According to GGA-PBEsol, a MgSnBi₂(110) slab (space group I4̄2d) (slab thickness = 11.9 Å) has an E_vac − E_VBM of 4.41 eV. According to rVV10, a MgSn₂As₂(112̄0) slab (space group R3̄m) (slab thickness = 6.1 Å) has an E_vac − E_VBM of 4.39 eV. According to EV93, the (100) surface of Cs5F4Cl (space group C2/m) (12.5 Å film) has an E_vac − E_VBM of 4.23 eV. According to LDA, a SrBeSbH(112̄0) slab (space group P3m1) (slab thickness = 16.8 Å) has an E_vac − E_VBM of 4.43 eV. At the mTASK level, Te substituting for S (site 2 of 2) in a sheet of ZrS2I2 (1 in 12) shows an E_vac − E_VBM of 6.15 eV. At the r²SCAN level, a GdZnAsO(100) slab (space group P4/nmm) (slab thickness = 3.9 Å) shows an E_vac − E_VBM of 4.37 eV. According to rMS-RPBEl, the (110) surface of Al2CS (space group I-42d) (8.9 Å film) has an E_vac − E_VBM of 4.89 eV. At the LDA level, the (001) surface of CsAgBr2 (space group P4/nmm) (10.1 Å film) shows an E_vac − E_VBM of 5.22 eV. At the HSE06 level, a thin film exposing the (100) face of CaAl₂Se₄ (ca. 7 Å thick, in the ordered crystal's own setting, outermost Se sites occupied by Te) shows an E_vac − E_VBM of 6.44 eV. At the r2SCAN+D3(BJ) level, a RbBS₃(001) slab (space group P2₁/c) (slab thickness = 8.4 Å) shows an E_vac − E_VBM of 4.87 eV. According to GGA-PBEsol, a Fr₂Tl₃I₅(010) slab (space group C2/m) (slab thickness = 7.6 Å) has an E_vac − E_VBM of 4.68 eV. According to WC, the (100) surface of GeO2 (space group Pna21) (5.2 Å film) has an E_vac − E_VBM of 8.12 eV. According to GGA-PBEsol, a thin film exposing the (001) face of strontium nitride fluoride (~13 Å thick, outermost F replaced by Br) has an E_vac − E_VBM of 3.82 eV. According to r²SCAN, the (110) surface of Sr2V2O7 (space group C2/m) (17.6 Å film) has an E_vac − E_VBM of 6.46 eV. At the r2SCAN+SOC level, an Ag₃Te(101̄0) slab (space group P6₃/mmc) (slab thickness = 10.7 Å) shows an E_vac − E_VBM of 4.62 eV. According to r²SCAN, an ordered Sc₀.₇₅In₀.₂₅N(100) slab (space group I4/mmm) (slab thickness = 4.5 Å) has an E_vac − E_VBM of 4.03 eV.